First-principles data

We ran MS1 on CoFe₃N₄ (Fmm2) (remark: doubtful: it includes the strain energy of another functional's geometry) and found that its total-energy difference E − E(ordered Pc) is 0.028 meV atom⁻¹.